formula & symmetry & system & method & result \\
\hline
Sr4HgPb2 & R-3m & Lu substituting for Sr (7-fold site), 1 in 16 & r2SCAN & substitution energy 1.14 eV \\
Zr$_{3}$In & - & film, in (0001) orientation,, about 10 Å thick, with Sn for the outermost In & PBEsol & work function Φ 4.18 eV \\